Simulation summary

[PBEsol on r2SCAN+rVV10 geometries] perovskite-phase BaTiO3 with 2 gallium substituted for titanium and 1 oxygen vacancy for every 8 formula units, lowest-energy configuration found, zero stress, space group P4mm, pseudocubic axes with a ≤ b ≤ c (remark: not checked against measurements): mean Born effective charge Z*aa of Ba = 2.68 e, bb component of the Born effective charge tensor averaged over Ba sites = 2.68 e, average c-axis Born charge of barium = 2.94 e, mean Born effective charge Z*aa of Ti = 6.54 e, bb component of the Born effective charge tensor averaged over Ti sites = 6.54 e, average c-axis Born charge of titanium = 5.47 e
[PBEsol on r2SCAN+rVV10 geometries] perovskite BaTiO3, (001) film at -2% biaxial strain, space group P4mm, pseudocubic axes a ≤ b (remark: not checked against measurements): mean Born effective charge Z*aa of Ba = 2.75 e, bb component of the Born effective charge tensor averaged over Ba sites = 2.75 e, average c-axis Born charge of barium = 2.89 e, mean Born effective charge Z*aa of Ti = 6.97 e, bb component of the Born effective charge tensor averaged over Ti sites = 6.97 e, average c-axis Born charge of titanium = 5.17 e
[PBEsol on r2SCAN+rVV10 geometries] Ruddlesden–Popper (RP) compound Ba2HfO4, (001)-oriented film under 0% biaxial strain, space group I4/mmm, axes of the ideal Ruddlesden-Popper cell with a ≤ b (remark: not checked against measurements): mean Born effective charge Z*aa of Ba = 2.57 e, bb component of the Born effective charge tensor averaged over Ba sites = 2.57 e, average c-axis Born charge of barium = 2.98 e, mean Born effective charge Z*aa of Hf = 5.71 e, bb component of the Born effective charge tensor averaged over Hf sites = 5.71 e, average c-axis Born charge of hafnium = 5.05 e
[PBEsol on r2SCAN+rVV10 geometries] Ba-substituted perovskite SrTiO3 (3 Ba on Sr sites per 4 formula units), lowest arrangement found, (001) film at +2% biaxial strain, space group Pmm2, pseudocubic axes a ≤ b (remark: not checked against measurements; for one orientation of the dopants): mean Born effective charge Z*aa of Ba = 2.82 e, bb component of the Born effective charge tensor averaged over Ba sites = 2.82 e, average c-axis Born charge of barium = 2.72 e, mean Born effective charge Z*aa of Sr = 2.64 e, bb component of the Born effective charge tensor averaged over Sr sites = 2.64 e, average c-axis Born charge of strontium = 2.57 e
[PBEsol on r2SCAN+rVV10 geometries] perovskite BaTiO3 with 4 Sn for Ti in 8 formula units, one quasi-random cell, stress-free, space group Cc, pseudocubic axes a ≤ b ≤ c (remark: not checked against measurements): mean Born effective charge Z*aa of Ba = 2.79 e, bb component of the Born effective charge tensor averaged over Ba sites = 2.79 e, average c-axis Born charge of barium = 2.79 e, mean Born effective charge Z*aa of Ti = 5.84 e, bb component of the Born effective charge tensor averaged over Ti sites = 5.72 e, average c-axis Born charge of titanium = 5.72 e
[PBEsol on r2SCAN+rVV10 geometries] perovskite BaTiO3 with 2 Y for Ti and 1 O vacancy in 8 formula units, lowest arrangement found, stress-free, space group P1, pseudocubic axes a ≤ b ≤ c (remark: not checked against measurements): mean Born effective charge Z*aa of Ba = 2.72 e, bb component of the Born effective charge tensor averaged over Ba sites = 2.73 e, average c-axis Born charge of barium = 2.84 e, mean Born effective charge Z*aa of Y = 4.65 e, bb component of the Born effective charge tensor averaged over Y sites = 4.67 e, average c-axis Born charge of yttrium = 4.89 e
[PBEsol on r2SCAN+rVV10 geometries] Ba-substituted perovskite SrTiO3 (1 Ba on Sr sites per 4 formula units), (111) film at +2% biaxial strain, space group Pm, pseudocubic axes a ≤ b ≤ c (remark: not checked against measurements; for one orientation of the dopants): mean Born effective charge Z*aa of Ba = 2.74 e, bb component of the Born effective charge tensor averaged over Ba sites = 2.75 e, average c-axis Born charge of barium = 2.75 e, mean Born effective charge Z*aa of Sr = 2.58 e, bb component of the Born effective charge tensor averaged over Sr sites = 2.58 e, average c-axis Born charge of strontium = 2.58 e
[PBEsol on r2SCAN+rVV10 geometries] Y/Nb-substituted BaTiO3 in the perovskite structure (1 Ti-site Y and 1 Ti-site Nb per 8 f.u.), minimum-energy configuration among those sampled, fully optimized, Cm symmetry, a ≤ b ≤ c in pseudocubic notation (remark: not checked against measurements): mean Born effective charge Z*aa of Ba = 2.77 e, bb component of the Born effective charge tensor averaged over Ba sites = 2.77 e, average c-axis Born charge of barium = 2.84 e, mean Born effective charge Z*aa of Ti = 5.79 e, bb component of the Born effective charge tensor averaged over Ti sites = 5.79 e, average c-axis Born charge of titanium = 5.24 e
[PBEsol on r2SCAN+rVV10 geometries] Hf-substituted perovskite BaTiO3 (3 Hf on Ti sites per 8 formula units), stress-free SQS, one configuration, sp. gr. Cm, pseudocubic c ≥ b ≥ a (remark: not checked against measurements): mean Born effective charge Z*aa of Ba = 2.76 e, bb component of the Born effective charge tensor averaged over Ba sites = 2.79 e, average c-axis Born charge of barium = 2.79 e, mean Born effective charge Z*aa of Hf = 6.54 e, bb component of the Born effective charge tensor averaged over Hf sites = 6.20 e, average c-axis Born charge of hafnium = 6.20 e
[PBEsol on r2SCAN+rVV10 geometries] N/F-substituted BaTiO3 in the perovskite structure (1 O-site N and 1 O-site F per 8 f.u.), minimum-energy configuration among those sampled, fully optimized, Cm symmetry, a ≤ b ≤ c in pseudocubic notation (remark: not checked against measurements): mean Born effective charge Z*aa of Ba = 2.75 e, bb component of the Born effective charge tensor averaged over Ba sites = 2.75 e, average c-axis Born charge of barium = 2.86 e, mean Born effective charge Z*aa of Ti = 6.52 e, bb component of the Born effective charge tensor averaged over Ti sites = 6.52 e, average c-axis Born charge of titanium = 5.53 e
[PBEsol on r2SCAN+rVV10 geometries] anatase-type TiO2 with Ti-site co-doping by 1 Ba and 2 Ta per 16 formula units, lowest-energy configuration found, zero stress, space group P1, axes of the ideal anatase cell with a ≤ b (remark: not checked against measurements): mean Born effective charge Z*aa of Ba = 2.93 e, bb component of the Born effective charge tensor averaged over Ba sites = 2.79 e, average c-axis Born charge of barium = 3.18 e, mean Born effective charge Z*aa of O = -2.99 e, bb component of the Born effective charge tensor averaged over O sites = -3.01 e, average c-axis Born charge of oxygen = -2.63 e
[PBEsol on r2SCAN+rVV10 geometries] BaZrO3 (perovskite), (001) epitaxial film at a biaxial misfit strain of -1%, I4/mcm phase, pseudocubic axes chosen so that a ≤ b (remark: not checked against measurements): mean Born effective charge Z*aa of Ba = 2.72 e, bb component of the Born effective charge tensor averaged over Ba sites = 2.72 e, average c-axis Born charge of barium = 2.79 e, mean Born effective charge Z*aa of Zr = 6.15 e, bb component of the Born effective charge tensor averaged over Zr sites = 6.15 e, average c-axis Born charge of zirconium = 6.01 e
[PBEsol on r2SCAN+rVV10 geometries] perovskite SrTiO3 with 3 Ba for Sr in 8 formula units, one quasi-random cell, stress-free, space group Cm, pseudocubic axes a ≤ b ≤ c (remark: not checked against measurements): mean Born effective charge Z*aa of Ba = 2.75 e, bb component of the Born effective charge tensor averaged over Ba sites = 2.78 e, average c-axis Born charge of barium = 2.78 e, mean Born effective charge Z*aa of Sr = 2.58 e, bb component of the Born effective charge tensor averaged over Sr sites = 2.57 e, average c-axis Born charge of strontium = 2.57 e
[PBEsol on r2SCAN+rVV10 geometries] Ruddlesden–Popper (RP) compound Ba4Sn3O10, stress-free I4/mmm structure, axes of the undistorted Ruddlesden-Popper cell, a ≤ b (remark: not checked against measurements): mean Born effective charge Z*aa of Ba = 2.69 e, bb component of the Born effective charge tensor averaged over Ba sites = 2.69 e, average c-axis Born charge of barium = 2.86 e, mean Born effective charge Z*aa of Sn = 4.44 e, bb component of the Born effective charge tensor averaged over Sn sites = 4.44 e, average c-axis Born charge of tin = 4.07 e